DFT (PBEsol) predicts that dysprosium-doped HfO2 in the polar Pca2_1 phase, Dy on 6.25% of cation sites with compensating V_O on 1.56% of O sites (stress-free, one quasi-random Hf30Dy2O63 cell, uniform polarization reversal with oxygen crossing the cation planes, through Pbcm) (remark: not checked against measurements) has a switching barrier of 163.1 meV per formula unit, an energy of the reversed state relative to the start, with the dopants left in place of 3.1 meV per formula unit and a spontaneous polarization (half the charge switched along c) of 67.0 μC/cm².
HSE06 on r2SCAN+rVV10 geometries gives polar orthorhombic (Pca21) ZrO2 with Ce on 6.25% of the cation sites ((111) film at -2% biaxial strain, one quasi-random Zr30Ce2O64 cell, lowest unconstrained path found for polarization reversal in 32 formula units) (remark: not checked against measurements) a switching barrier of 14.9 meV per formula unit.
DFT (r2SCAN) gives polar orthorhombic (Pca21) ZrO2 with Si on 6.25% of the cation sites, with the dopants filling adjacent cation planes in turn, normal to the polar phase's b axis (stress-free, Zr30Si2O64 cell, uniform polarization reversal with oxygen crossing the cation planes, through Pbcm) (remark: not checked against measurements) a switching barrier of 194.6 meV per formula unit, an energy of the reversed state relative to the start, with the dopants left in place of 0.1 meV per formula unit and a spontaneous polarization (half the charge switched along c) of 81.9 μC/cm².
DFT (r2SCAN) predicts that aluminum-doped ZrO2 in the polar Pca2_1 phase, Al on 12.5% of cation sites with compensating V_O on 3.12% of O sites (stress-free, one quasi-random Zr28Al4O62 cell, uniform polarization reversal with oxygen crossing the cation planes, through Pbcm) (remark: not checked against measurements; the polar phase is strongly distorted) has a switching barrier of 171.2 meV per formula unit, an energy of the reversed state relative to the start, with the dopants left in place of 22.9 meV per formula unit and a spontaneous polarization (half the charge switched along c) of 81.3 μC/cm².
r2SCAN+rVV10 predicts that wurtzite-type GaN with gadolinium substituted on 41.7% of the cation sites (stress-free, one quasi-random Ga28Gd20N48 cell, lowest unconstrained path found for polarization reversal in 48 formula units) (remark: not checked against measurements) has a switching barrier of 47.0 meV per formula unit.
HSE06 on r2SCAN+rVV10 geometries predicts that zinc- and silicon-codoped wurtzite AlN, with 8.33% and 8.33% of cation sites occupied, respectively ((0001) film at -3% biaxial strain, one quasi-random Al40Zn4Si4N48 cell, uniform polarization reversal through the layered hexagonal structure) (remark: not checked against measurements) has a switching barrier of 688.5 meV per formula unit.
HSE06 on r2SCAN+rVV10 geometries gives calcium-doped ZrO2 in the polar Pca2_1 phase, Ca on 3.12% of cation sites with compensating V_O on 1.56% of O sites ((001) film at -2% biaxial strain, one quasi-random Zr31CaO63 cell, uniform polarization reversal with oxygen crossing the cation planes, through Pbcm) (remark: not checked against measurements) a switching barrier of 146.7 meV per formula unit.
DFT (r2SCAN) predicts that lead-doped ZrO2 in the polar Pca2_1 phase, Pb on 6.25% of cation sites with compensating V_O on 3.12% of O sites (stress-free, one quasi-random Zr30Pb2O62 cell, lowest unconstrained path found for polarization reversal in 32 formula units) (remark: not checked against measurements) has a switching barrier of 32.8 meV per formula unit.
DFT-LDA predicts that wurtzite-type AlN with gadolinium substituted on 8.33% of the cation sites ((0001) film at -3% biaxial strain, one quasi-random Al44Gd4N48 cell, uniform polarization reversal through the layered hexagonal structure) (remark: not checked against measurements) has a switching barrier of 639.0 meV per formula unit and an energy of the reversed state relative to the start, with the dopants left in place of 0.7 meV per formula unit.
HSE06 on r2SCAN+rVV10 geometries predicts that wurtzite-type AlN with erbium substituted on 8.33% of the cation sites (stress-free, one quasi-random Al44Er4N48 cell, lowest unconstrained path found for polarization reversal in 48 formula units) (remark: not checked against measurements) has a switching barrier of 70.8 meV per formula unit.
DFT-LDA gives HfO2:Si (Pca2₁, Si on 6.25% of cation sites) ((001) film at -1% biaxial strain, one quasi-random Hf30Si2O64 cell, uniform polarization reversal with oxygen crossing the cation planes, through Pbcm) (remark: not checked against measurements) a switching barrier of 173.1 meV per formula unit, an energy of the reversed state relative to the start, with the dopants left in place of 1.2 meV per formula unit and a spontaneous polarization (half the charge switched along c) of 78.0 μC/cm².
HSE06 on r2SCAN+rVV10 geometries predicts that magnesium- and hafnium-codoped wurtzite AlN, with 25% and 25% of cation sites occupied, respectively (stress-free, one quasi-random Al24Mg12Hf12N48 cell, uniform polarization reversal through the layered hexagonal structure) (remark: not checked against measurements) has a switching barrier of 38.0 meV per formula unit.
HSE06 on r2SCAN+rVV10 geometries predicts that polar orthorhombic (Pca21) HfO2 with Ce on 12.5% of the cation sites, with the dopants filling adjacent cation planes in turn, normal to the polar phase's b axis (stress-free, Hf28Ce4O64 cell, lowest unconstrained path found for polarization reversal in 32 formula units) (remark: not checked against measurements) has a switching barrier of 58.5 meV per formula unit.
DFT (r2SCAN) gives wurtzite-type GaN with boron substituted on 8.33% of the cation sites ((0001) film at 0% biaxial strain, one quasi-random Ga44B4N48 cell, uniform polarization reversal through the layered hexagonal structure) (remark: not checked against measurements) a switching barrier of 470.6 meV per formula unit and an energy of the reversed state relative to the start, with the dopants left in place of -0.1 meV per formula unit.
r2SCAN+rVV10 predicts that wurtzite AlN with Sc on 41.7% of the cation sites ((0001) film at -3% biaxial strain, one quasi-random Al28Sc20N48 cell, uniform polarization reversal through the layered hexagonal structure) (remark: not checked against measurements) has a switching barrier of 398.2 meV per formula unit and an energy of the reversed state relative to the start, with the dopants left in place of -2.7 meV per formula unit.
DFT (PBEsol) predicts that wurtzite GaN with In on 50% of the cation sites (stress-free, one quasi-random Ga24In24N48 cell, lowest unconstrained path found for polarization reversal in 48 formula units) (remark: not checked against measurements) has a switching barrier of 95.3 meV per formula unit.
HSE06 on r2SCAN+rVV10 geometries predicts that magnesium-doped Hf0.5Zr0.5O2 in the polar Pca2_1 phase, Mg on 3.12% of cation sites with compensating V_O on 1.56% of O sites ((001) film at +2% biaxial strain, one quasi-random Zr16Hf15MgO63 cell, lowest unconstrained path found for polarization reversal in 32 formula units) (remark: not checked against measurements; the path passes a structure below both polar states; its saddle is one of uniform reversal) has a switching barrier of 10.3 meV per formula unit.
DFT-LDA predicts that wurtzite-type AlN with yttrium substituted on 16.7% of the cation sites ((0001) film at -3% biaxial strain, one quasi-random Al40Y8N48 cell, uniform polarization reversal through the layered hexagonal structure) (remark: not checked against measurements) has a switching barrier of 565.3 meV per formula unit and an energy of the reversed state relative to the start, with the dopants left in place of 7.6 meV per formula unit.
HSE06 on r2SCAN+rVV10 geometries predicts that beryllium- and silicon-codoped wurtzite AlN, with 12.5% and 12.5% of cation sites occupied, respectively (stress-free, one quasi-random Al36Be6Si6N48 cell, uniform polarization reversal through the layered hexagonal structure) (remark: not checked against measurements) has a switching barrier of 266.1 meV per formula unit.
DFT (r2SCAN) predicts that wurtzite ZnO with Sr on 16.7% of the cation sites (stress-free, one quasi-random Zn40Sr8O48 cell, uniform polarization reversal through the layered hexagonal structure) (remark: not checked against measurements) has a switching barrier of 136.2 meV per formula unit, an energy of the reversed state relative to the start, with the dopants left in place of 6.0 meV per formula unit and a spontaneous polarization (half the charge switched along c) of 75.5 μC/cm².
DFT (PBEsol) gives wurtzite Zn0.67Mg0.33O with Be on 16.7% of the cation sites (stress-free, one quasi-random Zn24Mg16Be8O48 cell, uniform polarization reversal through the layered hexagonal structure) (remark: not checked against measurements) a switching barrier of 104.4 meV per formula unit, an energy of the reversed state relative to the start, with the dopants left in place of -0.5 meV per formula unit and a spontaneous polarization (half the charge switched along c) of 86.5 μC/cm².
DFT (PBEsol) gives polar orthorhombic (Pca21) HfO2 with Sn on 6.25% of the cation sites and uncompensated vacancies on 1.56% of the O sites (stress-free, one quasi-random Hf30Sn2O63 cell, uniform polarization reversal with oxygen crossing the cation planes, through Pbcm) (remark: not checked against measurements) a switching barrier of 156.8 meV per formula unit, an energy of the reversed state relative to the start, with the dopants left in place of 0.1 meV per formula unit and a spontaneous polarization (half the charge switched along c) of 67.9 μC/cm².
DFT (PBEsol) predicts that polar orthorhombic (Pca21) HfO2 with Sr on 3.12% of the cation sites and compensating vacancies on 1.56% of the O sites ((111) film at -1% biaxial strain, one quasi-random Hf31SrO63 cell, lowest unconstrained path found for polarization reversal in 32 formula units) (remark: not checked against measurements) has a switching barrier of 35.7 meV per formula unit.
DFT (r2SCAN) gives gadolinium-doped Hf0.5Zr0.5O2 in the polar Pca2_1 phase, Gd on 6.25% of cation sites with compensating V_O on 1.56% of O sites ((111) film at +1% biaxial strain, one quasi-random Hf15Zr15Gd2O63 cell, uniform polarization reversal through the tetragonal structure) (remark: not checked against measurements; the tetragonal structure is distorted) a switching barrier of 52.7 meV per formula unit, an energy of the reversed state relative to the start, with the dopants left in place of 18.1 meV per formula unit and a spontaneous polarization (half the charge switched along c) of 44.5 μC/cm².